DFT results

- ZnAl2SeTe3 (P1, no. 1), neutral V(Zn) center, 35-atom simulation cell, with respect to the elemental phases: r²SCAN+D3(BJ) (remark: doubtful: it includes the strain energy of another functional's geometry) E_f 2.66 eV
- SrAuAs (P6_3/mmc, no. 194), (11-20) face, thickness t = 11.1 Å: HISS theoretical lowest direct band-gap energy E_dir 0.313 eV
- SrCa4Ag2 (P2_1/m, no. 11): hybrid DFT (HSE06) DOS near EF (about ±0.4 eV) 0.677 states/eV per atom
- In6ReO12 (R-3): mBEEF highest spin moment of any atom 0.760 Bohr magnetons
- chalcopyrite zinc tin diphosphide (I-42d, no. 122), Se(Sn) center, substitution level 1/10: OFR2 (remark: doubtful: it includes the strain energy of another functional's geometry) substitutional energy 2.30 eV
- Co2AuSe4 (I41/amd), neutral B interstitial, 28-atom cell, from the pure elements: DFT (r2SCAN) E_f 1.57 eV
- Hf3Au5 (P4/mmm, no. 123): DFT (r2SCAN) mean atomic volume 18.6 Å3/atom
- Zn2Mo3O8 (P63mc), W substituting for Zn (4-fold site), 1 in 4: MS0 (remark: doubtful: it includes the strain energy of another functional's geometry) substitutional energy 2.40 eV
- ScSb3S6 (P2_1/m, no. 11), P(S) center (site 4 of 6), substitution level 1/24: MACE-MPA-0+D3(BJ) (machine-learned potential) substitutional energy 1.58 eV
- kesterite copper zinc tin sulfide, Ir(Sn) center, substitution level 1/4: DFT (r2SCAN) (remark: doubtful) total spin moment ms of the cell 1 Bohr magnetons, highest spin moment of any atom 0.490 Bohr magnetons
- VMoCu10 (C2/m, no. 12): MACE-MPA-0 (machine-learned potential) arithmetic mean of the Voigt and Reuss shear moduli 45.46 GPa, Young's modulus (Voigt–Reuss–Hill average) 122.4 GPa, maximum phonon frequency at Γ (simulation cell) 230.6 cm⁻¹, νH 0.346, longitudinal sound velocity vl (polycrystalline) 4.757 km s⁻¹, transverse acoustic velocity vT in polycrystalline form 2.307 km s⁻¹
- ScZrSi (P-62m), neutral Sc-on-Si antisite (next to 6 Sc and 3 Zr), 27-atom cell: DFT-PBEsol DOS near EF (about ±0.4 eV) 0.980 states/eV per atom
- La5Cu4Zn (P4/mmm, no. 123): DFT (r2SCAN) formation energy -0.16 eV/atom
- Ba2Cu2BiS5 (C2/m, no. 12), (010) face, thickness t = 8.1 Å: DFT (r2SCAN) DOS near EF (about ±0.2 eV) 0.508 states/eV per atom
- Y6GaSn2 (P-62m, no. 189), (10-10) face, thickness t = 14.2 Å: r²SCAN+SOC (remark: doubtful: it includes the strain energy of another functional's geometry) γ_surf 1.04 J/m^2
- Mg2NiCu3 (R-3m), neutral Cu vacancy, 24-atom cell: rMS-RPBEl DOS near EF (about ±0.4 eV) 0.424 states/eV per atom
- Mg12AuIn3 (P4/mmm, no. 123): DFT-PBEsol DOS near EF (about ±0.4 eV) 0.427 states/eV per atom
- TiV6Mo5 (Cmmm, no. 65), (010) face, thickness t = 12.9 Å: r²SCAN+SOC WF 4.73 eV
- Ir2Ni (Immm, no. 71): hybrid DFT (HSE06) DOS near EF (about ±0.2 eV) 0.798 states/eV per atom, average Fermi velocity 4.868 10⁵ m/s
- kesterite copper zinc tin selenide (I-4, no. 82), Te(Sn) center, substitution level 1/4: hybrid DFT (HSE06) theoretical largest eigenvalue gap in the neighborhood of the Fermi level 0.687 eV, theoretical energy gap between occupied and unoccupied states 0.687 eV; vs measured: undoped Cu2ZnSnSe4 (kesterite, I-4): band gap 1.05 eV (300 K, direct)
- rock-salt scandium mononitride, neutral V(Sc) center, 32-atom simulation cell: DFT (LDA) (remark: doubtful: a missing or small moment may come from starting with too little spin, or none) DOS near EF (about ±0.4 eV) 0.267 states/eV per atom
- LaGa2Si2 (P-3m1, no. 164), (11-20) face, thickness t = 12.8 Å: r²SCAN+SOC γ_surf 0.91 J/m^2
- In4PAs3 (R-3m), (11-20) surface, 5.9 Å film: hybrid DFT (HSE06) (remark: doubtful: it includes the strain energy of another functional's geometry) γ_surf 0.71 J/m^2
- perovskite zinc metagermanate (Pnma, no. 62), Co(Ge) center, substitution level 1/8: DFT (r2SCAN) (remark: doubtful: the run may have ended in a false, metastable or unconverged electronic or spin state) substitutional energy 3.18 eV
- LaCoGa6 (P4/mmm, no. 123), Al(Ga) center (next to 2 Co and 3 Ga), substitution level 1/24: DFT (LDA) DOS near EF (about ±0.4 eV) 0.402 states/eV per atom
- La2Zn3Ge (Pmm2, no. 25), Ag(Zn) center (next to 2 Ge and 1 Zn), substitution level 1/12: r²SCAN+D3(BJ)-ATM+SOC (remark: doubtful: it includes the strain energy of another functional's geometry) substitutional energy 0.29 eV
- WMoRuRh (Pmmm), neutral Ru-on-W antisite, 32-atom cell: DFT (r2SCAN) average displacement of first-nearest-neighbor atoms away from the defect site -0.027 Å, max. displacement of host atoms 0.053 Å
- Ru2Co (P-3m1, no. 164), (0001) face, thickness t = 6.3 Å: DFT (LDA) DOS near EF (about ±0.2 eV) 1.180 states/eV per atom, degree of spin polarisation around EF -12.10 %, highest spin moment of any atom 0.636 Bohr magnetons
- Nb3Te2 (I4/mmm, no. 139), neutral Nb(Te) center, 25-atom simulation cell: vdW-DF-cx DOS near EF (about ±0.4 eV) 0.670 states/eV per atom
- Zr4CN3 (P-3m1, no. 164): DFT-PBEsol incompressibility 253 GPa
- Hf2ZrVN4 (R3m, no. 160), Ti(Hf) center (site 2 of 2), substitution level 1/8: DFT-PBEsol (remark: doubtful: the cells may differ in a second way, such as a distortion that only some of them made, so their differences needn't come from the stated change) DOS near EF (about ±0.4 eV) 0.384 states/eV per atom
- LiBaP (P6_3/mmc, no. 194), (11-20) face, thickness t = 9.0 Å: HSEsol ionization energy 3.22 eV